Computed values

| compound | symmetry | functional | remark | energy of formation [eV per atom] |
|---|---|---|---|---|
| AuTi3 | Cmcm, #63 | r2SCAN | - | -0.28 |
| RaSrMgMoO6 | F-43m | r2SCAN | - | -2.82 |
| Ge3S4Te2 | P-3m1, #164 | HSE06 | doubtful: it includes the strain energy of another functional's geometry | 0.00 |
| Ag6N2O6SeS | R3, #146 | r²SCAN+rVV10 | - | -0.30 |
| Ga2TiMg | P4/mmm, #123 | MS2 | - | -0.35 |
| SnHfS2 | R-3m, #166 | r2SCAN | - | -1.23 |
| In2Mg3 | P-3m1, #164 | LDA | doubtful: it includes the strain energy of another functional's geometry | -0.02 |
| AlV3 | Pm-3n, #223 | HSE06 | doubtful | -0.20 |
| BiIn6Sb2Te2Se | C2/m, #12 | LDA | doubtful: it includes the strain energy of another functional's geometry | -0.17 |
| Sn8Ru3Mn | P422, #89 | r2SCAN | - | -0.09 |
| SnIn2 | C2/m, #12 | r2SCAN | - | 0.08 |
| Hg2Ge2P3As | C2 | PET-MAD-S 1.6 (machine-learned potential) | - | -0.01 |
| Co3HfB | Pm-3m, #221 | LDA | - | -0.56 |
| ScCuBe2Te4 | I-42m, #121 | HSE06 | doubtful: it includes the strain energy of another functional's geometry | -0.61 |
| MoHfGe4 | C2/m, #12 | PBEsol | - | -0.32 |
| PbCs2F6 | P-3m1, #164 | SevenNet-0 (machine-learned potential) | - | -2.42 |